{"compound": "Ca2BiI", "space_group": "R-3m", "method": "MACE-MPA-0 (machine-learned potential)", "K_0 [GPa]": 23}
{"compound": "D022 TiAl3", "method": "DFT-PBEsol", "K_0 [GPa]": 112, "expt.": "bulk modulus 105.6 GPa (tI8, polycrystal, average of single-crystal constants)"}
{"compound": "Fe6Cu3PdNi2 intermetallic", "space_group": "P4/mmm, No. 123", "method": "DFT-PBEsol", "K_0 [GPa]": 192}
{"compound": "rubidium thallium scandium selenide (RbTlSc2Se4)", "space_group": "P-6m2, No. 187", "method": "DFT-HSE06", "K_0 [GPa]": 44}
{"compound": "magnesium lanthanum tantalum oxide (Mg2LaTaO6)", "space_group": "R3, No. 146", "method": "DFT-PBEsol", "K_0 [GPa]": 126}
{"compound": "tantalum tungsten molybdenum nitride (TaW4MoN6)", "space_group": "P-6m2, No. 187", "method": "PET-MAD-S 1.6 (machine-learned potential)", "K_0 [GPa]": 312}
{"compound": "TiMnPtZn intermetallic", "space_group": "I-4m2, No. 119", "method": "MACE-MPA-0 (machine-learned potential)", "remark": "doubtful", "K_0 [GPa]": 159}
{"compound": "Sc2Rh4PbAl intermetallic", "space_group": "P4/mmm, No. 123", "method": "DFT-PBEsol", "K_0 [GPa]": 170}
{"compound": "LuNi6Se8", "space_group": "Fm-3m", "method": "PET-OMat-S (machine-learned potential)", "K_0 [GPa]": 70}
{"compound": "ScPd intermetallic", "space_group": "Cmmm, No. 65", "method": "DFT-PBEsol", "remark": "doubtful: it relaxed to a cell whose proportions differ from the given one's by over 8%", "K_0 [GPa]": 124}
{"compound": "Sr2LaInTe4", "space_group": "P2/m", "method": "PET-OMat-S (machine-learned potential)", "K_0 [GPa]": 31}
{"compound": "lanthanum sodium selenide (LaNa3Se3)", "space_group": "R-3, No. 148", "method": "PET-OMAD-S (machine-learned potential)", "K_0 [GPa]": 29}
{"compound": "Cd6S5Se", "space_group": "R3m, No. 160", "method": "Stillinger-Weber (force field)", "K_0 [GPa]": 60}
{"compound": "vanadium cobalt germanide (VCoGe)", "space_group": "P63mc, No. 186", "method": "DFT-r2SCAN", "K_0 [GPa]": 171}
{"compound": "Co2Cu4AgNi intermetallic", "space_group": "Pmm2, No. 25", "method": "EAM (force field)", "K_0 [GPa]": 127}
{"compound": "manganese aluminum lead oxide (MnAl2PbO6)", "space_group": "R3, No. 146", "method": "DFT-r2SCAN", "remark": "not the ground state", "K_0 [GPa]": 180}